InGaZnO4 (amorphous, low density, 5.53 g/cm³), In atom (with a share of the trapped electrons; neighbours O at 2.18, 2.20, 2.22 and 2.25 Å; nearest metal In at 2.80 Å; 2.76 Å from the defect) at interstitial H (charge -1; as a hydroxyl; nearest metals Ga at 2.4 Å, In at 2.6 Å, In at 2.8 Å, Ga at 2.8 Å and In at 2.8 Å); LAK on r2SCAN geometries (remark: such values missed their lab check, which had only other elements; a learned potential made the glass; the structure isn't a minimum in HSE06; metals trap two of the electrons, and in HSE06 such forms are almost never as stable as charge +1; includes a lasting rearrangement of the glass); QCC C_Q for In-115: -195 MHz; η (EFG): 0.50
monoclinic HfO2 (space group P2_1/c, No. 14), substitutional Cr on the Hf site (Cr_Hf), charge +2, spin 1, about C1 symmetry, nucleus: Cr with 6 O at 1.65 to 2.18 Å, part of the defect and with the most spin; DFT-HSE06 (remark: a lower, rearranged state exists); spin-up minus spin-down electron count in the atom's Voronoi cell: 1.173 electrons; PAW-sphere s spin population of the atom: 0.008 electrons; p contribution to the site's PAW-sphere spin magnetisation: 0.013 electrons; integrated d spin density inside the atomic PAW sphere: 1.158 electrons
rutile TiO2, substitutional Fe on the Ti site (Fe_Ti), charge +2, spin 2, about Cs symmetry, nucleus: Fe with 6 O at 1.76 to 1.91 Å, part of the defect and with the most spin; DD-PBE0 on HSE06 geometries; spin-up minus spin-down electron count in the atom's Voronoi cell: 2.349 electrons
Al3Ni (space group Pnma, No. 62), Ni self-interstitial (Ni_i); DFT-r2SCAN (remark: not checked against measurements); ΔVm (b axis): 3.7 Å³; harmonic transition state theory (hTST) attempt frequency for jumps along b: 4.2 THz; absolute value of the imaginary vibrational frequency of the transition state for the hop along b: 1.9 THz
the reaction MoO2(acac)2* → MoO(acac)2* + O* on Mo(110) precovered with 3.4 C2H5 per nm², 1.75 nm² cell, acac: acetylacetonate; r2SCAN+rVV10//rev-vdW-DF2 (remark: the same calculation in rev-vdW-DF2 missed its lab check on clean surfaces' barriers); transition-state energy relative to the adsorbed reactant: 0.76 eV; apparent activation barrier, referenced to the gas-phase reactant: -4.97 eV
gas-phase reaction Al(OH)3 → Al(OH)2 + OH; a collision-limit estimate on PBE0-D3(BJ) (remark: not checked against measurements); log₁₀ of the upper-bound high-pressure-limit rate coefficient in s⁻¹ at 200 °C: -38.3; log₁₀ of the upper-bound high-pressure-limit rate coefficient in s⁻¹ at 300 °C: -28.5; log₁₀ of the upper-bound high-pressure-limit rate coefficient in s⁻¹ at 400 °C: -21.6
IrAl (space group Pm-3m, No. 221), randomly distributed substitutional Cu on Al sites, concentration 12% on the aluminum sublattice, 6.1 per 100 sites overall, frozen ions, orientationally averaged; PBEsol + Kubo-Greenwood (remark: not checked against measurements; the extrapolation to zero broadening is over 20% unsure; spin-orbit coupling, which is left out, would probably raise it); electrical resistivity in the T → 0 limit: 41.0 μΩ-cm; concentration-normalised residual resistivity of the defects: 6.7 μΩ cm per % of sites
gaseous TiCl3(NSi2H6), name: trichloro(disilylamido)titanium; B2GP-PLYP-D3(BJ)//ωB97X-D3(BJ) (remark: not checked against measurements); vertical ionisation energy (VIE): 10.30 eV; EA_vert: 1.62 eV; adiabatic electron affinity: 2.29 eV; vertical electron detachment energy of the anion: 2.76 eV
3C-SiC (space group F-43m), S on C's site, charge +2, no free-carrier scattering, 1e20 defects/cm³; HSE06 (partly with r2SCAN force constants) + T-matrix and Boltzmann transport (remark: the same calculation in r2SCAN missed its lab check on dopants that give free carriers; the defect's scattering is probably a little low); average rate of phonon scattering by defects at 2 THz from bond-stiffness changes alone: 0.028 ns⁻¹; average rate of phonon scattering by defects at 3 THz from bond-stiffness changes alone: 0.17 ns⁻¹; average rate of phonon scattering by defects at 4 THz from bond-stiffness changes alone: 0.70 ns⁻¹; average rate of phonon scattering by defects at 6 THz from bond-stiffness changes alone: 6.7 ns⁻¹; average rate of phonon scattering by defects at 8 THz from bond-stiffness changes alone: 67 ns⁻¹; average rate of phonon scattering by defects at 12 THz from bond-stiffness changes alone: 52 ns⁻¹
amorphous SiO2 with 4.1 OH per nm², reaction [C6H4N3]* + Ru(EtCp)2 → EtCp* + [C6H4N3]Ru(EtCp) (Ru(EtCp)2 = bis(ethylcyclopentadienyl)ruthenium) at a full inhibitor layer of benzotriazole (bound by benzotriazole + OH* → C6H4N3* + H2O; 2.1 per nm²), less one molecule per cell,, 1.45 nm² cell; ωB97M-V//r2SCAN+rVV10 (remark: not checked against measurements; one patch of a glass that a learned potential made; the reference layer relaxed to a lower form; the separated products may be too high; the slab has a lower form); reaction energy to the fully separated products, referenced to the separated reactants: 2.80 eV
gaseous HfF, name: hafnium monofluoride; ωB97X-D3(BJ); ZPVE: 0.041 eV; harmonic wave number ν̃_harm: 661 cm^-1
non-crystalline In-Zn oxide of metal composition In:Zn = 1:3, Zn atom (bonded to 4 O; 3.83 Å from the defect) at interstitial H (charge +1; as a hydroxyl; nearest metals Zn at 2.5 Å, Zn at 2.5 Å, Zn at 2.6 Å, Zn at 2.6 Å and Zn at 2.6 Å); DFT-r2SCAN (remark: not checked against measurements; a learned potential made the glass; includes a lasting rearrangement of the glass; without the cell's charged background, about 0.2 eV higher per unit of positive charge; with the core hole its sign may differ); Zn 1s XPS binding energy shift (initial-state approximation) referenced to the mean of all Zn sites in the defect-free film: 0.14 eV; Zn 1s BE shift (initial state only, same atom, defective minus pristine): -0.07 eV
aqueous In(OH)2(H2O)-PH2 + HF reaction (In–P cleavage, InP cluster model), 3 additional explicit waters, etchant concentration 1 mol L⁻¹, via initial coordination of the entering ligand to the metal, not the lowest route located; PBE0-D3(BJ)/SMD//B3LYP-D4 (remark: this method missed its lab check; the metal has fewer neighbors than in many solids, so may react far more easily than its film; the metal may hold too few waters; ωB97M-V's barriers on metals are below measured ones); activation free energy at 25 °C (largest rise from the reactants or any earlier minimum): 82.6 kJ/mol
Gd,Si-codoped polar orthorhombic (Pca2_1) ZrO2 with Gd on 6.25% and Si on 3.12% of the cation sites and compensating vacancies on 1.56% of the O sites, stress-free, one Zr29Gd2SiO63 SQS, monodomain, 1 = long axis, 3 = polarization direction with fluorite as the nonpolar reference; DFT-r2SCAN (remark: not checked against measurements); d31: -0.2 pm/V; d32: -2.7 pm/V; d15: 3.0 pm/V; d24: 15.2 pm/V
decomposition of chemisorbed or physisorbed CH3NH2 to surface-bound CH2NH2 and H on Co/Si-terminated CoSi2(110); RPBE//rev-vdW-DF2; transition-state energy relative to the adsorbed reactant: 1.38 eV; apparent activation barrier, referenced to the gas-phase reactant: 0.72 eV
gas-phase reaction e + TiF4(PH3) → PH3⁺ + TiF4 + 2e; r2SCAN-D4//ωB97X-D3(BJ) (remark: not checked against measurements); reaction threshold energy from thermochemistry at 0 K: 9.89 eV